With r2SCAN+D3(BJ), we obtain for ClTaTe4 (#15) an average electron effective mass of 0.61 m0.